{"formula": "Fm-3m Al(111) on Pcca BiGaO3(010)", "xc": "r2SCAN+rVV10", "minimum interfacial distance [Å]": 3.21, "interface dipole potential step ΔV [eV]": 0.404}
{"formula": "Nb3Au(100)/Na2S5(001) interface", "xc": "r2SCAN+rVV10", "minimum interfacial distance [Å]": 2.32, "interface dipole potential step ΔV [eV]": -0.792}
{"formula": "Ni3Si(110)/ZnGa2O4(110) interface", "xc": "r2SCAN+rVV10", "minimum interfacial distance [Å]": 1.84, "interface dipole potential step ΔV [eV]": -0.556}
{"formula": "Na2O(111)/Si(111) interface", "xc": "r2SCAN+rVV10", "minimum interfacial distance [Å]": 3.25}